vdW-DF gives HfZrTi2O8 (C222) (biaxially strained by -2% in the (100) plane) an E_strain of 6.181 meV per atom and a mean in-plane stress (negative in compression) of -3.696 GPa.

PBE+D3(BJ) predicts that Hf2ZrSnS8 (P2/m) (biaxially strained by +2.4% in the (001) plane) has an E_strain of 10.91 meV per atom and a mean in-plane stress (negative in compression) of 3.361 GPa.

PET-OMAD-S (machine-learned potential) predicts that Li2TaNbO6 (R-3) (biaxially strained by -2.4% in the (0001) plane) has an E_strain of 9.092 meV per atom and a mean in-plane stress (negative in compression) of -5.941 GPa.

PBE gives ZrSi2O6 (C222) (biaxially strained by +4.5% in the (010) plane) an E_strain of 29.93 meV per atom and a mean in-plane stress (negative in compression) of 6.240 GPa.

PET-OMat-S (machine-learned potential) gives orthorhombic PtGe (biaxially strained by +2.25% in the (001) plane) an E_strain of 9.743 meV per atom and a mean in-plane stress (negative in compression) of 3.927 GPa.

Stillinger-Weber (force field) predicts that an isolated sheet of MoSeTe (biaxial in-plane strain ε = +1.2%) has an E_strain of 3.553 meV per atom and a mean in-plane 2D stress (positive = tensile) of 1.351 N/m.

MACE-MPA-0 (machine-learned potential) predicts that PtNi3Si4 (P2_1) (uniaxially strained by +4.5% along [001], zero transverse strain) has an E_strain of 13.67 meV per atom and a σ (uniaxial, tension positive) of 7.138 GPa.

MACE-MPA-0 (machine-learned potential) gives cubic BaZrO3 (biaxially strained by +4.5% in the (001) plane, cell otherwise fixed) an E_strain of 61.10 meV per atom and a mean in-plane stress (negative in compression) of 12.54 GPa.